Q: What does hybrid DFT (HSE06) give for a thin film exposing the (110) face of AsLaPt (about 7 Å thick (on the ordered crystal's own axes))?
A: The theoretical band gap is 0.33 eV.

Task: estimate the DFT (LDA) result for the (100) face of CdHg2Se2Te (space group Cmc21) (19.8 Å film).
Answer: theoretical band gap 0.29 eV

Q: What does hybrid DFT (HSE06) give for CoNiCu2 (space group R3m)?
A: The theoretical band gap is 0.00 eV.

Task: estimate the hybrid DFT (HSE06) result for the (11-20) face of GaNTi6 (space group R-3) (11.5 Å film).
Answer: theoretical band gap 0.00 eV

Q: What does hybrid DFT (HSE06) give for the (001) face of ordered Mg0.5Zn0.5S (space group Pnma) (6.9 Å film)?
A: The theoretical band gap is 3.82 eV.

Q: What does MS-B86bl give for a thin film exposing the (0001) face of CoRu4 (about 11 Å thick ({111} on the underlying cubic axes), with Cu for the outermost Ru)?
A: The theoretical band gap is 0.00 eV.

Q: What does DFT (r2SCAN) give for HgMnSe2 (space group R-3m)?
A: The theoretical band gap is 0.00 eV.

Task: estimate the r2SCAN+rVV10 result for the (100) face of BCuHg2S4 (space group I-4) (5.4 Å film).
Answer: theoretical band gap 2.02 eV

Q: What does hybrid DFT (HSE06) give for the (001) face of Cr2Pt8V (space group Immm) (5.8 Å film)?
A: The theoretical band gap is 0.00 eV.

Q: What does hybrid DFT (HSE06) give for the (010) face of MgN6Sc5 (space group C2/m) (14.2 Å film)?
A: The theoretical band gap is 0.00 eV.

Q: What does hybrid DFT (HSE06) give for ordered Cs0.25Rb0.75SrSb (space group I4mm)?
A: The theoretical band gap is 1.74 eV.

Q: What does HISS+SOC give for the (100) surface of Nb2Pd (space group Fmmm) (3.6 Å film)?
A: The theoretical band gap is 0.00 eV.

Task: estimate the hybrid DFT (HSE06) result for the (100) face of orthorhombic bismuth fluoride (13.0 Å film).
Answer: theoretical band gap 5.81 eV

Task: estimate the hybrid DFT (HSE06) result for the (111) face of Mg2OSc6 (space group Fm-3m) (15.6 Å film).
Answer: theoretical band gap 0.00 eV

Task: estimate the HISS result for CoFe6 (space group R-3m).
Answer: theoretical band gap 0.00 eV

Task: estimate the r2SCAN+SOC result for the (11-20) surface of Y2PtTe (space group R3m) (12.4 Å film).
Answer: theoretical band gap 0.00 eV

Q: What does DFT (LDA) give for ordered SrNa2Se0.5S1.5 (space group Cm)?
A: The theoretical band gap is 2.55 eV.

Q: What does DFT (LDA) give for the (110) surface of CaZn3Ge2 (space group C2/m) (7.8 Å film)?
A: The theoretical band gap is 0.00 eV.

Task: estimate the hybrid DFT (HSE06) result for the (0001) face of D019 AlLa3 (10.7 Å film).
Answer: theoretical band gap 0.00 eV
In the lab, bulk AlLa3 (P63/mmc) shows a band gap of 0 eV (a metal, no gap).

Task: estimate the HSEsol result for the (001) face of LaRh4Sn6 (space group I-42m) (9.6 Å film).
Answer: theoretical band gap 0.00 eV

Task: estimate the hybrid DFT (HSE06) result for the (010) surface of In5Ge (space group Cmmm) (8.2 Å film).
Answer: theoretical band gap 0.00 eV

Task: estimate the DFT-PBEsol result for the (11-20) face of Ga4NP2Sb (space group P3m1) (3.8 Å film).
Answer: theoretical band gap 1.84 eV

Q: What does DFT (LDA) give for beta-antimony(III,V) oxide?
A: The theoretical band gap is 2.23 eV.
In experiments on SbO2 (phase not stated), the optical gap is 2.95 eV (UV spectroscopy).

Q: What does HISS+SOC give for the (010) face of F6K3La (space group C2/m) (13.3 Å film)?
A: The theoretical band gap is 8.07 eV.